{"compound": "ordered Cd0.8Hg0.2S0.4Se0.6", "space_group": "R3m", "method": "PBEsol", "second-order elastic constant C44 [GPa]": 13.66, "Poisson's ratio (Hill)": 0.371, "longitudinal wave speed c_L in a polycrystal [km/s]": 3.609, "transverse wave speed c_T in a polycrystalline solid [km/s]": 1.634, "θ_D from the mean sound velocity [K]": 182.9}